Calculated properties

solid Lu(C9H19N2)(C5Me5)2 (C9H19N2 has SMILES CCC(=NC(C)C)[N-]C(C)C), molecular crystal, space group P21/c, 4 formula units per primitive cell, hypothetical packing copied from the Y analogue by rev-vdW-DF2 => mean r(Lu–N) 2.294 Å, mean r(Lu–C) 2.638 Å, shortest C···H contact between neighbouring molecules 2.44 Å, shortest intermolecular C···C distance 3.36 Å, shortest intermolecular H···H distance 2.28 Å